compound	space group	theory	remark	result
Hf3PbC	Cmcm	r2SCAN meta-GGA	-	lowest zone-center optical phonon frequency (negative if imaginary) 71.21 cm-1
YPdP	P63/mmc	HSE06 hybrid DFT	without LO-TO splitting	ω_max(Γ) 307 cm-1